Calculations on cubic ordered InAs0.75P0.25 in P-43m with revTPSS (remark: doubtful: it includes the strain energy of another functional's geometry) yield a ΔE_mix vs. F-43m InP and F-43m InAs of 4.123 meV/atom.